Calculations on ZnSc$_{4}$Zr in P4/mmm, no. 123 with r2SCAN yield an electron-phonon resistivity at 300 K of 86.6 μΩ-cm.

Calculations on NiPtAu$_{2}$ in P2/m, no. 10 with r2SCAN yield a mean atomic volume of 15.5 Å³/atom.